HSE03 predicts that Co3Fe3Pd2 in P3m1 has a computed band gap of 0.0 eV.
r²SCAN gives cubic perovskite lead hafnate an onset of strong absorption (10 per μm) of 3.666 eV, a reflectance at 589 nm of 19.21 %, a refractive index at 589 nm of 2.561, an extinction coefficient at 589 nm of 0.000, a refractive index at 193 nm of 2.582 and an extinction coefficient at 193 nm of 1.651.
r²SCAN gives CGaTaZr in P-3m1 (ordered, space group P-3m1, 17% unlike pairs) a density of 9.498 g/cm³, a mean distance to the nearest neighbour of 2.381 Å, a lattice constant a of 3.210 Å and a lattice constant c of 27.73 Å.
AM05 gives ScAuSn in Pnma (remark: doubtful: it includes the strain energy of another functional's geometry) an energy of formation of -0.6 eV/atom.
r2SCAN+rVV10 gives C2N4O4S3 in C2/c ((001) biaxial strain, ε_∥ = -3%, ε_⊥ = 0) a hole mass (harmonic mean over directions) of 2.565 m_e, an energy relative to the unstrained cell of 3.302 meV/atom and a mean in-plane stress, positive in tension of -1.385 GPa.
PBEsol predicts that HgPbSSe in P3m1 has a density of 6.919 g/cm³, a mean distance to the nearest neighbour of 2.668 Å, a lattice constant a of 4.204 Å, a lattice constant c of 8.136 Å and a mean distance from the Pb site to its 4 nearest neighbours of 2.930 Å.
LDA predicts that F6FeNi in R-3 (using the FePdF6 cell parameters) (remark: doubtful: the cells may be in different spin or electronic states, so their differences needn't come from the stated change) has a density of states within about 0.2 eV of the Fermi level of 0.359 states/eV per atom and a spin polarisation near the Fermi level of 4.15 %.
PBEsol gives lithium tetraselenophosphate in I-42m an elastic Debye temperature of 185.9 K.